{"formula": "orthorhombic Hf0.5Zr0.5O2(100) on amorphous SiO2", "case": "O atom (bonded to 2 Hf at 2.09 to 2.10 Å and 1 Zr at 2.21 Å; 0.3 Å from the defect's centre; 5.5 Å into the orthorhombic Hf0.5Zr0.5O2 from the interface) at an O vacancy (charge +2; 5.7 Å into the orthorhombic Hf0.5Zr0.5O2 from the interface) in a stack", "xc": "HSE06 ΔSCF", "remark": "atoms' shifts narrowly missed their lab check; one small model of the interface; the alloy is an ordered stand-in; atoms move off their sites; the defect has rebonded away from its first site", "core-level O 1s binding-energy shift (relative to the mean line inside the orthorhombic Hf0.5Zr0.5O2 without the defect) [eV]": 0.50}
{"formula": "IGZO", "sg": "#10", "case": "complex formed by silicon at the gallium position and a gallium vacancy, Ga and Zn ordered in rows, charge -2, atom: O with 1 Si at 1.60 Å and 2 Zn at 1.95 to 2.15 Å, 1.6 Å from the defect", "xc": "PBEsol ΔSCF on r2SCAN geometries", "remark": "such values missed their lab check", "oxygen 1s core-electron binding energy minus its value at the same site in the defect-free lattice [eV]": -0.74, "O 1s core-level shift with respect to the site-averaged pristine bulk value [eV]": -0.48}
{"formula": "HfO₂ layer on the (001) surface of germanium", "case": "O atom (bonded to 1 Ge at 1.74 Å and 2 Hf at 2.18 to 2.20 Å; 1.1 Å into the amorphous HfO2 from the interface) in a stack", "xc": "HSE06 ΔSCF", "remark": "atoms' shifts narrowly missed their lab check; one small model of the interface", "O 1s XPS peak shift towards higher binding energy from the average position inside the amorphous HfO₂ [eV]": 0.78}
{"formula": "SiO2 on Si(111)", "case": "O atom (bonded to 2 Si at 1.62 to 1.64 Å with an angle of 140°; 2.6 Å from the defect's centre; 5.1 Å into the amorphous SiO2 from the interface) at an O vacancy (charge 0; 5.6 Å into the amorphous SiO2 from the interface) in a stack", "xc": "r2SCAN ΔSCF on HSE06 geometries", "remark": "atoms' shifts narrowly missed their lab check; one small model of the interface", "O 1s XPS peak shift toward higher binding energy from the average position inside the amorphous SiO₂ before the defect is introduced [eV]": -0.56}
{"formula": "orthorhombic-phase Hf₀.₅Zr₀.₅O₂ layer contacted on both sides by W(001), with oxygen added at 6.0 atoms nm⁻²", "case": "O atom (bonded to 2 Hf at 2.03 to 2.12 Å and 1 Zr at 2.21 Å; 4.6 Å into the orthorhombic Hf0.5Zr0.5O2 from the electrode's outer plane that the polarization points towards) in a stack", "xc": "PBEsol ΔSCF on r2SCAN geometries", "remark": "atoms' shifts narrowly missed their lab check; one small model of the interface; the stack has a lower, rebuilt form; the shift's zero is unsure by a few tenths of an eV", "O 1s CLS (ref. mean BE in o-Hf₀.₅Zr₀.₅O₂, 3–5.5 Å away from the metal) [eV]": -0.30, "initial-state part of the O 1s shift (relative to the mean line 3 to 5.5 Å from the metal in the orthorhombic Hf0.5Zr0.5O2) [eV]": -0.31, "final-state (screening) part of the O 1s shift (relative to the mean line 3 to 5.5 Å from the metal in the orthorhombic Hf0.5Zr0.5O2) [eV]": 0.01}
{"formula": "wurtzite beryllium oxide", "case": "hydrogen interstitial, charge -1, atom: O with 4 Be at 1.58 to 1.68 Å, 2.0 Å from the defect", "xc": "r2SCAN ΔSCF", "remark": "such values missed their lab check", "ΔEB(O 1s) relative to the perfect crystal [eV]": -1.14, "O 1s BE shift due to initial-state effects, relative to the perfect lattice [eV]": -1.08, "final-state relaxation contribution to the O 1s BE shift from the perfect-lattice value [eV]": -0.06}
{"formula": "Si2N2O", "sg": "Cmc21", "case": "Zn on Si's site, charge -2, atom: O with 1 Si at 1.56 Å and 1 Zn at 1.88 Å, 1.9 Å from the defect", "xc": "HSE06 ΔSCF on r2SCAN geometries", "remark": "such values missed their lab check", "ΔEB(O 1s) relative to the perfect crystal [eV]": -3.49}
{"formula": "a-In-Ga-O (cation ratio In:Ga = 1:1)", "case": "O atom (neighbours In at 2.10 Å (which has 5 O), In at 2.22 Å (6 O), In at 2.30 Å (5 O), In at 2.35 Å (6 O); 2.99 Å from the defect) at an O vacancy holding one H (charge +1; as H on metal; the missing O was bonded to 2 In and 1 Ga; nearest metals In at 1.8 Å, In at 2.0 Å, Ga at 2.8 Å, In at 3.6 Å and Ga at 3.7 Å)", "xc": "HSE06 ΔSCF on r2SCAN geometries", "remark": "not checked against measurements; a learned potential made the glass; includes a lasting rearrangement of the glass; without the cell's charged background, about 0.2 eV higher per unit of positive charge", "O 1s binding energy relative to the average for oxygen in the defect-free film [eV]": -0.21}
{"formula": "amorphous Al2O3 between TaN(001) electrodes with 4.8 more O per nm²", "case": "O atom (bonded to 1 Al at 1.73 Å and 1 Ta at 1.85 Å with an angle of 129°; 1.9 Å into the amorphous Al2O3 from the electrode's outer plane) in a stack", "xc": "LAK ΔSCF on r2SCAN geometries", "remark": "atoms' shifts narrowly missed their lab check; one small model of the interface; the stack has a lower, rebuilt form; the shift's zero is unsure by a few tenths of an eV", "O 1s core-level shift with respect to the mean binding energy in a-Al₂O₃ 3–5.5 Å from the metal [eV]": -1.54}
{"formula": "α-cristobalite SiO₂(101) surface with 4.9 single silanol groups per nm²", "case": "O atom (in C5H13OSi; bonded to C and Si; accepting 2 H bonds from O) of the adsorbed product of the step O-SiMe2(NMe2)* + iPrOH → O-SiMe2(OiPr)* + HNMe2 (earlier: SiMe2(NMe2)2 binds at O-H and loses NMe2 as HNMe2), coverage 0.61 per nm²", "xc": "r2SCAN ΔSCF on r2SCAN+rVV10 geometries", "remark": "not checked against measurements; the product may have lower forms", "core-level O 1s binding-energy shift (relative to O bonded to H and C in gaseous iPrOH) [eV]": -0.40, "initial-state part of the O 1s shift (relative to O bonded to H and C in gaseous iPrOH) [eV]": 1.30, "final-state (screening) part of the O 1s shift (relative to O bonded to H and C in gaseous iPrOH) [eV]": -1.70}
{"formula": "amorphous HfO2 on amorphous Al2O3", "case": "O atom (bonded to 1 Al at 1.78 Å and 3 Hf at 2.02 to 2.76 Å; 2.2 Å from the defect's centre; 0.5 Å into the amorphous HfO2 from the interface) at an O vacancy (charge 0; 1.7 Å into the amorphous HfO2 from the interface) in a stack", "xc": "HSE06 ΔSCF", "remark": "atoms' shifts narrowly missed their lab check; one small model of the interface", "O 1s XPS peak shift toward higher binding energy from the average position inside the amorphous HfO₂ before the defect is introduced [eV]": 0.61}
{"formula": "amorphous In-Ga-Zn-O (In:Ga:Zn = 4:1:1)", "case": "O atom (of a hydroxyl; neighbours Zn at 2.05 Å (which has 4 O), In at 2.16 Å (6 O), In at 2.16 Å (6 O); H at 1.015 Å; 1.01 Å from the defect) at interstitial H (charge +1; as a hydroxyl; nearest metals Zn at 2.2 Å, Zn at 2.3 Å, In at 2.7 Å, In at 2.7 Å and In at 2.8 Å)", "xc": "LAK ΔSCF on r2SCAN geometries", "remark": "a learned potential made the glass; includes a lasting rearrangement of the glass; without the cell's charged background, about 0.2 eV higher per unit of positive charge", "O 1s binding energy relative to the average for oxygen in the defect-free film [eV]": 1.33}
{"formula": "gallium arsenide", "case": "complex formed by oxygen at the arsenic position and a hydrogen interstitial, charge +2, atom: O with 1 H at 0.98 Å and 2 Ga at 2.05 to 2.06 Å, part of the defect", "xc": "PBEsol ΔSCF on r2SCAN geometries", "remark": "such values missed their lab check; one k-point can split like atoms by about 0.3 eV; less sure, as charge may have moved towards the hole", "O 1s core-level binding energy shift relative to substitutional O on the As site in charge state +1 [eV]": 1.50}
{"formula": "SiO2 on the polar faces of 4H-SiC (model 4)", "case": "O atom (bonded to 1 C at 1.47 Å and 1 Si at 1.67 Å with an angle of 120°; 0.6 Å into the amorphous SiO2 from the interface at the C face (000-1) of 4H-SiC) in a stack", "xc": "HSE06 ΔSCF", "remark": "atoms' shifts narrowly missed their lab check; one small model of the interface", "O 1s XPS peak shift towards higher binding energy from the average position inside the amorphous SiO₂ [eV]": -0.55}
{"formula": "amorphous Al₂O₃ sandwiched between W(110) electrodes with 6.2 additional O atoms/nm²", "case": "O atom (bonded to 2 Al at 1.84 to 1.85 Å and 1 W at 2.17 Å; 3.1 Å from the defect's centre; 2.2 Å into the amorphous Al2O3 from the electrode's outer plane) at Al on W's site (in the electrode's outer plane) in a stack", "xc": "LAK ΔSCF on r2SCAN geometries", "remark": "atoms' shifts narrowly missed their lab check; one small model of the interface; the stack has a lower, rebuilt form; includes a wider rearrangement of the stack", "O 1s binding energy shift with respect to the same atom without the defect [eV]": -0.13}
{"formula": "HfO₂/SiO₂ (IL)/Si(110)", "case": "O atom (bonded to 3 Hf at 2.08 to 2.21 Å; 0.8 Å into the amorphous HfO2 from the SiO2/HfO2 interface nearest the channel's lower face) in a stack", "xc": "PBEsol ΔSCF on HSE06 geometries", "remark": "atoms' shifts narrowly missed their lab check; one small model of the interface; includes this model's interface dipole", "O 1s CLS (ref. mean BE inside a-SiO₂ on the upper channel surface) [eV]": -1.38, "O 1s core-level shift in the initial-state approximation, relative to the average for atoms inside the amorphous SiO₂ covering the top face of the channel [eV]": -0.23, "O 1s final-state shift vs. the mean peak position inside the a-SiO₂ on the channel's top face [eV]": -1.15}
{"formula": "a-Ga-Zn-O (cation ratio Ga:Zn = 1:1)", "case": "O atom (neighbours Ga at 1.83 Å (which has 4 O), Ga at 1.94 Å (5 O), Ga at 2.00 Å (5 O)), defect-free, quenched sample 1", "xc": "LAK ΔSCF on r2SCAN geometries", "remark": "not checked against measurements; a learned potential made the glass", "O 1s binding energy relative to the average for oxygen in the defect-free film [eV]": -0.02}
{"formula": "amorphous In-Ga-Zn-O (In:Ga:Zn = 5:1:3)", "case": "O atom (of those within 4 Å) whose 1s level changes most at an O vacancy holding one H (charge +1)", "xc": "HSE06 ΔSCF on r2SCAN geometries", "remark": "not checked against measurements; a learned potential made the glass; without the cell's charged background, about 0.2 eV higher per unit of positive charge; some sites aren't minima in HSE06; some sites include a lasting rearrangement of the glass", "O 1s core-level shift (CLS) averaged over 12 sites and referenced to the mean O binding energy in the defect-free film [eV]": 0.10, "shift in O 1s core-electron binding energy (ΔCEBE) from the O average of the film without defects, minimum of 12 sites [eV]": -0.75, "O 1s core-level binding energy shift relative to the O average in the defect-free film (maximum over 12 sites) [eV]": 0.60, "mean shift in O 1s core-electron binding energy (ΔCEBE) across the 3 sites whose first coordination shell is 2 In, 1 Ga and 1 Zn, measured from the O average in the defect-free film [eV]": 0.37, "O 1s core-level shift (CLS) from the mean O 1s binding energy of the defect-free film, averaged over the 3 sites with 3 In and 1 Zn nearest neighbours [eV]": 0.09}
{"formula": "amorphous HfO₂ on an amorphous SiO₂ substrate", "case": "O atom (bonded to 3 Hf at 2.04 to 2.11 Å; 4.2 Å from the defect's centre; 1.6 Å into the amorphous HfO2 from the interface) at interstitial H (charge +1; 4.6 Å into the amorphous HfO2 from the interface) in a stack", "xc": "HSE06 ΔSCF", "remark": "atoms' shifts narrowly missed their lab check; one small model of the interface", "O 1s XPS peak shift toward higher binding energy from the average position inside the amorphous HfO₂ before the defect is introduced [eV]": 0.79}
{"formula": "amorphous HfO₂ on an amorphous InGaZnO₄ substrate", "case": "O atom (bonded to 1 H at 0.97 Å and 2 Hf at 2.23 to 2.25 Å; bonded to the added H; at the interface) at interstitial H (charge +1; 0.4 Å into the amorphous HfO2 from the interface) in a stack", "xc": "HSE06 ΔSCF", "remark": "atoms' shifts narrowly missed their lab check; one small model of the interface; includes a wider rearrangement of the stack", "O 1s XPS peak shift toward higher binding energy from the average position inside the amorphous InGaZnO₄ before the defect is introduced [eV]": 0.91}
{"formula": "amorphous In-Ga-Zn-O (In:Ga:Zn = 2:3:1)", "case": "O atom (of a hydroxyl; neighbours In at 2.18 Å (which has 6 O), In at 2.35 Å (6 O), In at 2.36 Å (6 O); H at 0.974 Å; 0.97 Å from the defect) at interstitial H (charge +1; as a hydroxyl; nearest metals In at 2.7 Å, In at 2.8 Å, In at 2.9 Å, In at 2.9 Å and In at 3.0 Å)", "xc": "HSE06 ΔSCF on r2SCAN geometries", "remark": "a learned potential made the glass; without the cell's charged background, about 0.2 eV higher per unit of positive charge", "O 1s binding energy relative to the average for oxygen in the defect-free film [eV]": 1.47}
{"formula": "a-In-Zn-O (cation ratio In:Zn = 1:1)", "case": "O atom (neighbours Zn at 2.00 Å (which has 4 O), Zn at 2.02 Å (4 O), Zn at 2.09 Å (4 O), In at 2.20 Å (6 O); 3.44 Å from the defect) at an O vacancy (charge 0; the missing O was bonded to 1 In and 3 Zn; nearest metals In at 1.7 Å, Zn at 1.7 Å, Zn at 1.7 Å, Zn at 2.6 Å and Zn at 3.3 Å)", "xc": "LAK ΔSCF on r2SCAN geometries", "remark": "not checked against measurements; a learned potential made the glass", "O 1s binding energy relative to the average for oxygen in the defect-free film [eV]": 0.15}
{"formula": "amorphous In-Ga-Zn-O (In:Ga:Zn = 2:1:2)", "case": "O atom (of a hydroxyl; neighbours Zn at 1.93 Å (which has 4 O), Zn at 2.07 Å (4 O), In at 2.43 Å (5 O); H at 0.979 Å; 0.98 Å from the defect) at interstitial H (charge +1; as a hydroxyl; nearest metals Zn at 2.4 Å, Zn at 2.5 Å, In at 2.8 Å, Ga at 3.0 Å and In at 3.1 Å)", "xc": "LAK ΔSCF on r2SCAN geometries", "remark": "a learned potential made the glass; without the cell's charged background, about 0.2 eV higher per unit of positive charge", "O 1s binding energy relative to the average for oxygen in the defect-free film [eV]": 1.94}
{"formula": "ZrSiO4", "sg": "I41/amd", "case": "interstitial H, charge -1, atom: O with 1 Si at 1.71 Å and 2 Zr at 2.14 to 2.26 Å, 3.3 Å from the defect", "xc": "r2SCAN ΔSCF", "remark": "such values missed their lab check", "ΔEB(O 1s) relative to the perfect crystal [eV]": -0.91, "O 1s BE shift due to initial-state effects, relative to the perfect lattice [eV]": -0.68, "final-state relaxation contribution to the O 1s BE shift from the perfect-lattice value [eV]": -0.23}